At the r2SCAN+rVV10 level, KLiRuBr6 (space group P312) shows a magnetization M of 0.0 μB/atom.
According to DFT-r2SCAN, rhombohedral BiBa3O6 (space group R-3, rhombohedral) has a magnetization M of 0.1 μB/atom.
At the DFT-r2SCAN level, monoclinic RuNa2O3 (space group C2/m, monoclinic) shows a magnetization M of 0.0 μB/atom.
According to r2SCAN+U, Fr2NiMnF6 (space group R3m) has a magnetization M of 0.2 μB/atom.
At the DFT-r2SCAN level, FeCo2Pt6 (space group C2/m) shows a magnetization M of 1.0 μB/atom.
At the DFT-r2SCAN level, monoclinic AgLi2P2O7 (space group C2/c, monoclinic) shows a magnetization M of 0.0 μB/atom.
At the DFT-r2SCAN level, rhombohedral Ir3NpCa2 (space group R-3m, rhombohedral) shows a magnetization M of 0.5 μB/atom.
At the DFT-r2SCAN level, monoclinic NpLaSr2O6 (space group P21/c, monoclinic) shows a magnetization M of 0.0 μB/atom.
According to DFT-r2SCAN, orthorhombic Zn5Gd4Ge6 (space group Cmc21, orthorhombic) has a magnetization M of 0.0 μB/atom.
According to DFT-r2SCAN, orthorhombic Pb3Pt3Eu2La (space group Amm2, orthorhombic) has a magnetization M of 0.0 μB/atom.
At the DFT-r2SCAN level, tetragonal AgY2Sr (space group P4mm, tetragonal) shows a magnetization M of 0.4 μB/atom.
According to r2SCAN+rVV10, monoclinic Mn2TeS6 (space group C2/m, monoclinic) has a magnetization M of 0.0 μB/atom.